Formula & Space group & Theory & Result \\
\hline
KTlGe & P-6m2, no. 187 & PBEsol+D3(BJ) & average DOS within approximately ±0.2 eV of the Fermi level 0.171 states/eV per atom; Fermi-surface average of vF 3.534 10⁵ m/s \\
Mg3AuAg2 & P4/mmm, no. 123 & r²SCAN & formation energy -0.35 eV per atom \\